Task: estimate the r²SCAN+DMFT at 600 K result for murdochite-type Ni₆MnO₈ (Fm3̄m, #225).
Answer: magnetic ions' share of the states at the poorer edge of that gap 16 %

Task: estimate the r²SCAN result for Ba4Mg(CN2)4F2 (P21/c).
Answer: bulk modulus 68 GPa

Task: estimate the r²SCAN result for the calcium silicide Ca₅Si₃ (I4/mcm, #140).
Answer: shear strain at the peak stress 25 % and ideal shear strength of the (001) planes along a 4.78 GPa

Task: estimate the diffusion Monte Carlo on cohesion (with LDA's fixed nodes, against r²SCAN) result for barium magnesium fluoride (C2/c, #15).
Answer: correction by diffusion Monte Carlo to the cohesive energy -0.07 eV per atom